α-P4S3: theory against experiment

Formation energy
- calculated, DFT-LDA: -0.116 eV/atom
- calculated, vdW-DF2: -0.163 eV/atom
- calculated, PET-MAD (a learned potential that was trained on r²SCAN), at its own relaxed structure and not DFT's: -0.156 eV/atom
- calculated, LAK: -0.173 eV/atom
- calculated, r²SCAN0: -0.182 eV/atom
- calculated, r²SCAN-L: -0.162 eV/atom
- calculated, DFT (PBE): -0.166 eV/atom
- calculated, r²SCAN+D4: -0.152 eV/atom
- calculated, optB86b-vdW: -0.134 eV/atom
- calculated, BEEF-vdW: -0.173 eV/atom
- calculated, HSEsol: -0.152 eV/atom
- calculated, DFT (PBEsol): -0.127 eV/atom
- calculated, r2SCAN meta-GGA: -0.169 eV/atom
- calculated, OFR2: -0.142 eV/atom
- lab: -224.6 kJ/mol, or -0.3325 eV/atom (formation enthalpy, 298 K)
- lab: -224.2 kJ/mol, or -0.332 eV/atom (formation enthalpy, 298 K)